Calculated properties

1. Bi/Zn(0001) (single adatom, B step, triangular microfacet): transition-state theory on PBEsol with r2SCAN+rVV10's prefactor (remark: the same calculation in r2SCAN+rVV10 missed its lab check on barriers; the adatom is metastable, as it's lower once it enters or rearranges the surface) step-down hop rate per path at 25 °C 0.23 s⁻¹, step-down hop rate per path at 100 °C 90 s⁻¹, step-down hop rate per path at 250 °C 81000 s⁻¹, step-down hop rate per path at 400 °C 3.5e+06 s⁻¹
2. the gas-phase abstraction Cu(P(CH3)3)(acac) + Cl → Cu(CH3C(O)CHC(CH2)O)(P(CH3)3) + HCl, acac: acetylacetonate: ωB97X-D3(BJ) d(C-H) for the reacting bond of reactant 1 1.10 Å, MBO of the reacting C–H bond in reactant 1 0.96, Cu Hirshfeld charge (first reactant) 0.29 e, first-reactant Hirshfeld net charge on the reacting C -0.12 e
3. TaN [P-62m], Co migration by the interstitial mechanism: PBEsol on r2SCAN geometries (remark: not checked against measurements; may not be converged with the cell's size) dissolution energy of Co at the rate-limiting saddle point (reference: bulk cobalt) 7.01 eV
4. Tb-substituted m-phase ZrO2 (P21/c) with a Tb cation fraction of 18.8% and a compensating O-vacancy fraction of 4.69%, zero external stress, random alloy modelled by one Zr26Tb6O61 SQS: r2SCAN+rVV10 (remark: not checked against measurements; the polar phase is strongly distorted; a more distorted form of the stress-free polar phase is lower) total energy relative to the ferroelectric orthorhombic phase (Pca21) -6.0 meV per formula unit
5. bimolecular gas-phase exchange MoH(O)2Cl + AlH3 → MoH2(O)2 + AlH2Cl: ωB97M-V//ωB97X-D3(BJ) transmission coefficient κ (Eckart tunneling, highest TS, 100 °C) 1, transmission coefficient κ (Eckart tunneling, highest TS, 200 °C) 1, transmission coefficient κ (Eckart tunneling, highest TS, 300 °C) 1, transmission coefficient κ (Eckart tunneling, highest TS, 400 °C) 1
6. CuBe [Pm-3m, No. 221], sheared along [001] on (110), cell otherwise free to relax: r2SCAN meta-GGA shear force per unit deformed area at 1.4% shear strain 1.95 GPa, shear force per unit deformed area at 3.5% shear strain 4.81 GPa, shear force per unit deformed area at 7% shear strain 9.22 GPa, shear force per unit deformed area at 10.5% shear strain 12.8 GPa
7. RuAl [Pm-3m, No. 221], F at a vacancy of Ru near Ru on Al's site: r2SCAN meta-GGA (remark: it's magnetic in only some functionals) distance from the F defect atom to the nearest Ru site of the perfect lattice 0.98 Å
8. W [Im-3m, No. 229], ordered alloy with Sb substituting for 1 of 16 W atoms, neutral W15Sb supercell, space group Pm-3m, uniaxial tension along [100], transverse stresses relaxed: r2SCAN meta-GGA ΔV/V0 at 1% tensile strain 0.4 %, ΔV/V0 at 2.5% tensile strain 0.9 %, ΔV/V0 at 5% tensile strain 1.8 %, ΔV/V0 at 7.5% tensile strain 2.7 %, ΔV/V0 at 10% tensile strain 3.3 %, ΔV/V0 at 12.5% tensile strain 3.9 %
9. amorphous In-Zn oxide (In:Zn = 1:2), Zn atom (bonded to 3 O and 1 H; to 4 O without the defect; 2.00 Å from the defect) at an O vacancy holding one H (charge +1; as H on metal; the missing O was bonded to 4 Zn; nearest metals Zn at 1.8 Å, Zn at 1.8 Å, Zn at 2.0 Å, Zn at 2.4 Å and Zn at 3.1 Å): LAK on r2SCAN geometries (remark: such values missed their lab check; a learned potential made the glass) QCC C_Q for Zn-67 47.4 MHz
10. Sn on Si's site near the interface of pseudomorphic Si0.75Ge0.25 on Si(001), 2.1 Å into the Si0.75Ge0.25 from interface 1, at a site bonded to 4 Si: HSE06 hybrid DFT (remark: one site in one model; shallow levels aren't counted) q (E_VBM ≤ EF ≤ E_CBM, Si0.75Ge0.25) 0.00 e
11. Ir(CH2CHCH2)(CO)3(a) → Ir(CH2CHCH2)(CO)2(a) + CO(a) on oxygen-precovered iridium (111) at 7.4 O nm⁻², in-plane cell area 1.61 nm²: RPBE//rev-vdW-DF2 (remark: the clean surface's value is doubtful) ETS(covered) − ETS(clean), both relative to the gas phase 1.63 eV
12. gaseous W(C8H10O2)(CO)3 (C8H10O2 has SMILES COc1cccc(OC)c1), from the crystal with space group Pnma, 8 formula units per primitive cell, hypothetical packing copied from the Cr analogue: rev-vdW-DF2 dipole moment magnitude 7.06 D, d_avg(W–C) 2.244 Å
13. a-SiO2 with OH:Si = 1:6 (Si36O75H6 cell), reaction Si-OH + H2S → Si-SH + H2O of one molecule with one Si-OH bond, cleavage of one 1.61 Å bond chosen for a low-lying transition state, between an attacked Si bonded to 4 O and a leaving O bonded to 1 H and 1 Si with a bond angle of 125°: r2SCAN on r2SCAN+rVV10 geometries (remark: not checked against measurements; the glass is a bond-switching model) energy of the unreacted molecule adjacent to the bond vs. the isolated molecule and guest-free glass -0.11 eV
14. AlN(10-10), with one OH on each top Al and one H on each top N, etch step *Al + *OH + HCl(g) + H2O(g) → *Al-Cl + H2O(g) + H2O(g) (HCl turning OH into H2O, with H2O as the proton's relay), 0.93 nm² cell: r2SCAN+rVV10 (remark: the saddle covers only a later part of the step; the surface is metastable, as it has a lower form) change in the slab's outward dipole per simulation cell on going from the unreacted surface to the saddle point 0.11 e Å
15. adsorbed Ti atom on the Al-terminated Al3Ti(110) surface precovered with 10.7 C atoms/nm², in-plane cell area 1.4 nm²: rev-vdW-DF2 (remark: the surface itself rearranges; the layer has a lower arrangement that the search missed; may include a further rebuilding of the surface) minimum adsorbate–surface Ti–Al distance 2.60 Å, minimum Ti-Ti bond length between adsorbate and surface 2.85 Å
16. Ga2O3 glass, reaction Ga-O + NH3 → Ga-NH2 + H-O of one molecule with one Ga-O bond, at one 1.79 Å bond picked for a low transition state and for a low product, with the attacked Ga bonded to 4 O, and the leaving O to 2 Ga at an angle of 103° to the bond, in the product: r2SCAN+rVV10 (remark: a learned potential made the glass; other bonds change too; the attacked bond doesn't fully break) Bader atomic charge Q of the attacked gallium centre 1.95 e, Bader charge q(O) of the leaving atom -1.28 e, Bader charge on the N atom of the molecule -1.34 e, Bader charge on the transferred H atom 0.63 e
17. monoclinic HfO2, defect pair of Hf-site W and O-site S, charge -1, spin 3/2, on the O site with 3 Hf at a mean 2.08 Å, about C1 symmetry, nucleus: S with 1 W at 2.29 Å and 2 Hf at 2.40 to 2.49 Å, part of the defect, 2.29 Å from the atom with the most spin: DD-PBE0 on HSE06 geometries ³³S nuclear quadrupole coupling constant -4.50 MHz, spin-up minus spin-down electron count in the atom's Voronoi cell 0.082 electrons
18. otherwise hydrogen-covered GaN(0001) surface, reaction Zn(C2H5)2(g) + NH2* → NH(ZnC2H5)* + C2H6(g) (exchange with a surface group; the two bonds swap partners) at a surface Ga atom, H coverage of 3/4 monolayer, adjacent Ga-H group, surface supercell of 1.05 nm²: RPBE//r2SCAN+rVV10 (remark: not checked against measurements; a barrierless path may exist; a higher saddle may lie on the way; the saddle covers only a later part of the step; the surface rearranged as it relaxed) barrier height with respect to the start of the path 1.30 eV, transition-state energy relative to the separated reactants 0.59 eV, energetic span δE, max(Ej − Ei) with state j after state i, desorption included 1.30 eV
19. low-density amorphous structure of InGaZnO4 at 5.24 grams per cubic centimetre, In atom (with a share of the trapped electrons; neighbours O at 2.11, 2.21, 2.27 and 2.59 Å; H at 2.08 Å; nearest metal In at 2.84 Å; 1.55 Å from the defect) at an O vacancy holding one H (charge -1; as H on metal; the missing O was bonded to 2 In and 1 Zn; nearest metals In at 1.5 Å, In at 1.8 Å, Zn at 2.1 Å, Ga at 3.3 Å and Zn at 3.5 Å): r2SCAN meta-GGA (remark: such values missed their lab check, which had only other elements; a learned potential made the glass; it may ionize in a larger cell; metals trap two of the electrons, and in HSE06 such forms are almost never as stable as charge +1) ¹¹⁵In C_Q 204 MHz, η (EFG) 0.16
20. corundum (Al2O3), defect pair of a H interstitial defect and Al-site Ca, lowest-energy configuration for each charge state: HSE06 hybrid DFT (remark: not checked against measurements) relaxation volume in charge state 0 14.8 Å3, slope of the defect formation energy versus biaxial strain in the (001) plane (tensile positive) for charge state 0 -407 meV/%, strain derivative of the defect formation energy for uniaxial stress along [100] (tensile strain positive), charge state 0, minimum over defect orientations -155 meV/%, maximum ∂E_form/∂ε over orientations, uniaxial tension along [100] with lateral relaxation, charge state 0 -120 meV/%
21. the (10-11)[1-210] symmetric tilt grain boundary in hcp Ru, pulled along its normal at 0 K with the lateral lattice held, 28-site bicrystal 2.7 Å across at its narrowest with boundaries 14 Å apart, 450 eV cutoff, strain counted from the clean bicrystal's length, tension positive: DFT (PBEsol) (remark: not fully relaxed) normal stress σ at a strain of 13.5% 29.0 GPa, normal stress σ at a strain of 15% 29.2 GPa
22. Al(hfac)Cl2 adsorbed on Al/Cu-terminated θ-CuAl2(101), hfac: hexafluoroacetylacetonate: optB88-vdW//rev-vdW-DF2 (remark: the same calculation in rev-vdW-DF2 missed its lab check on binding energies; the surface itself rearranges) free energy of adsorption with harmonic vibrational contributions at 200 °C and 10 Pa -0.49 eV, free energy of adsorption with harmonic vibrational contributions at 300 °C and 10 Pa -0.19 eV, free energy of adsorption with harmonic vibrational contributions at 400 °C and 10 Pa 0.11 eV
23. polar Pca2₁ phase of HfO2 with 6.25 cat.% Sc and compensating vacancies on 1.56% of O sites, (111) thin film, -1% epitaxial strain, one Hf30Sc2O63 SQS supercell, lowest unconstrained path found for ferroelectric switching of 32 f.u.: r2SCAN meta-GGA (remark: not checked against measurements) activation barrier for ferroelectric switching 26.8 meV per formula unit
24. an extra H atom in amorphous Ru70Ta30, in one cell, at the most stable site, with nearby atoms Ru 1.87, Ru 2.07, Ru 2.08, Ru 2.09, Ta 2.23, Ta 2.68 Å away, without zero-point energy: PBEsol on rescaled r2SCAN geometries (remark: the same calculation in r2SCAN missed its lab check on diffusion barriers; a learned potential made the glass) energy change per atom on dissolving from H2 gas into the most stable site -0.49 eV
25. an O vacancy near the interface of Al2O3/SiO2 on Si(001), 2.6 Å into the amorphous SiO2 from interface 4, the lower (001) face of Si against SiO2, at a site bonded to 2 Si: TASK (remark: one site in one model; shallow levels aren't counted) q for all EF within the Si band gap 0.00 e
26. (110) face of bare molybdenum, ordered monolayer of the thiol C11H25NS (R-SH → RS* + ½ H2, R = 11-aminoundecyl), 4.09 × 10¹⁴ molecules/cm², 2 per cell: optB88-vdW on rev-vdW-DF2 geometries (remark: not checked against measurements) reaction energy per molecule relative to the uncoated surface and gas-phase molecules (negative = favorable) -3.76 eV
27. 4H-SiC, C-site K, hexagonal C position in the 4H lattice, charge q = +1, 2 unpaired e⁻, free-carrier scattering omitted, defects at 1E20/cm3: HSE06 (partly with r2SCAN force constants) + T-matrix and Boltzmann transport (remark: the same calculation in r2SCAN missed its lab check on dopants that give free carriers; leaves out scattering by the defect's spin or reorientation; from a small supercell, whose images affect the defect strongly) mean phonon-defect scattering rate at 2 THz (mass perturbation only) 0.070 ns⁻¹, mean phonon-defect scattering rate at 3 THz (mass perturbation only) 0.39 ns⁻¹, mean phonon-defect scattering rate at 4 THz (mass perturbation only) 1.4 ns⁻¹, mean phonon-defect scattering rate at 6 THz (mass perturbation only) 12 ns⁻¹, mean phonon-defect scattering rate at 8 THz (mass perturbation only) 65 ns⁻¹, mean phonon-defect scattering rate at 12 THz (mass perturbation only) 28 ns⁻¹
28. α-cristobalite SiO2(101) with 4.9 single silanols per nm², band of the O-H stretch of weakly hydrogen-bonded OH bonded to Si (the lower in wavenumber of 2 such; 2 modes per cell) at the reacting site before the step O-H* + SiMe3(OMe) → O-SiMe2(OMe)* + CH4, 1.6 nm² cell: DFT (PBEsol) (remark: not checked against measurements; rough, from few k-points) integrated IR absorption intensity per cell, summed over both in-plane polarisations 1100 km/mol
29. wurtzite InN [P6_3mc, No. 186], In-site Zr, charge state +1, free-carrier scattering neglected, defect concentration 1 × 10²⁰ cm⁻³, directionally averaged: HSE06 (partly with r2SCAN force constants) + T-matrix and Boltzmann transport (remark: the same calculation in r2SCAN missed its lab check on dopants that give free carriers; the defect's scattering is probably a little low) lattice contribution to thermal conductivity at room temperature including boundary scattering with Lb = 20 nm 11.5 W/m·K, lattice contribution to thermal conductivity at room temperature including boundary scattering with Lb = 100 nm 28.3 W/m·K, lattice contribution to thermal conductivity at room temperature including boundary scattering with Lb = 1000 nm 58.5 W/m·K
30. hydroxylated rutile SnO2(110), with 4.7 terminal OH and 4.7 bridging OH per nm², reaction O-Ga(NMe2)2* + H2O → O-Ga(NMe2)(OH)* + HNMe2 (co-reactant's ligand exchange; following O-H* + Ga(NMe2)3 → O-Ga(NMe2)2* + HNMe2; the grafted Ga is bonded to one O and one OH of the surface), 1.29 nm² cell: HSE06-D3(BJ)//r2SCAN+rVV10 (remark: not checked against measurements; a structure isn't fully relaxed; charge probably enters the slab's conduction band, so it's sensitive to the k-mesh and method; other bonds change too; sensitive to the slab's thickness; the reference surface relaxed to a lower form; the starting surface has a lower form; the surface rearranged as it relaxed) E_ads of the unreacted molecule (negative = bound) -0.25 eV
31. an extra Cl atom in amorphous Ta50N32O18, in one cell, at the highest saddle of the easiest endless path, with nearby atoms Ta 2.32, Ta 2.43, N 2.53, N 2.54, Ta 2.68, Ta 2.78 Å away: r2SCAN meta-GGA (remark: a learned potential made the glass; no mode is imaginary here, as the unstable one also moves the host) lowest of the three Cl vibrational frequencies with host atoms fixed 192 cm^-1, Cl local vibrational mode (LVM) frequency (middle of three, fixed host) 282 cm^-1, highest of the three Cl vibrational frequencies with host atoms fixed 436 cm^-1
32. amorphous indium zinc oxide (In:Zn = 5:1 in atomic ratio) with interstitial oxygen, at a site where it rests at charge 0 as a peroxide ion, with O bonded to Zn at 2.02 Å, Zn at 2.04 Å, In at 2.26 Å, and O bonded to In at 2.14 Å, In at 2.15 Å, Fermi level at the conduction band minimum, against ½O2: HSE06 (relaxed in HSE06) (remark: a learned potential made the glass; not checked against measurements, and a related check on crystals missed; one site in one model; includes a lasting rearrangement of the glass) defect formation energy E^f[X^q] for q = 0 1.00 eV, defect formation energy E^f[X^q] for q = -1 0.22 eV, defect formation energy E^f[X^q] for q = -2 -0.10 eV